First-principles data

Q: What does r2SCAN meta-GGA give for a (13$\bar{1}$)-oriented surface of Cu$_3$MgGaGeO$_6$ in #5?
A: The surface energy per unit area is 0.9 J/m².

Task: estimate the r2SCAN meta-GGA result for a (26$\bar{1}$)-oriented surface of Mo$_4$Cr$_4$Mn$_4$Si$_{23}$ in #5 (ISPIN = 1) (remark: may be polar).
Answer: surface energy per unit area 2.0 J/m²

Q: What does r2SCAN meta-GGA give for a (0001)-oriented surface of Hf$_5$CuSn$_3$ in #193?
A: The surface energy per unit area is 1.6 J/m².

Task: estimate the r2SCAN meta-GGA result for a (12$\bar{3}$2)-oriented surface of Na$_2$Ba$_3$Sr$_3$Ca$_2$B$_6$N$_{12}$ in #166.
Answer: surface energy per unit area 0.9 J/m²

Q: What does r2SCAN meta-GGA give for the (100) surface of antiperovskite Sc3InN in Pm-3m?
A: The surface energy per unit area is 1.5 J/m².

Task: estimate the r2SCAN meta-GGA result for a (110)-oriented surface of LiCuP$_2$N$_4$ in #82.
Answer: surface energy per unit area 2.3 J/m²

Q: What does r2SCAN meta-GGA give for the (01-12) surface of PbLa2O4 in R-3m (remark: perhaps lowered by a distortion)?
A: The surface energy per unit area is 0.5 J/m².

Task: estimate the r2SCAN meta-GGA result for a (10$\bar{1}$0)-oriented surface of La$_2$Ir$_5$Ga$_2$ in #166.
Answer: surface energy per unit area 1.8 J/m²

Task: estimate the r2SCAN meta-GGA result for a (100)-oriented surface of K$_4$Nb$_9$O$_{16}$ in #42.
Answer: surface energy per unit area 0.2 J/m²

Task: estimate the r2SCAN meta-GGA result for a (110)-oriented surface of pyrochlore Y$_2$Ir$_2$O$_7$.
Answer: surface energy per unit area 1.7 J/m²

Q: What does r²SCAN+rVV10 give for a (112)-oriented surface of La$_{32}$CTe$_{23}$ in #82?
A: The surface energy per unit area is 0.9 J/m².

Q: What does r2SCAN meta-GGA give for a (110)-oriented surface of BeAl$_2$SiN$_4$ in #82?
A: The surface energy per unit area is 2.9 J/m².

Q: What does r2SCAN meta-GGA give for a (110)-oriented surface of LaW$_4$B$_4$ in #86?
A: The surface energy per unit area is 1.9 J/m².

Task: estimate the r2SCAN meta-GGA result for a (001)-oriented surface of Ni$_3$Sn in #59 (ISPIN = 1).
Answer: surface energy per unit area 1.4 J/m²

Q: What does r²SCAN+rVV10 give for a (10$\bar{2}$)-oriented surface of Li$_4$Sr$_4$Sb$_3$As in #6 (remark: may be polar)?
A: The surface energy per unit area is 0.8 J/m².

Task: estimate the r2SCAN meta-GGA result for a (100)-oriented surface of half-Heusler YAuSn in #216.
Answer: surface energy per unit area 1.2 J/m²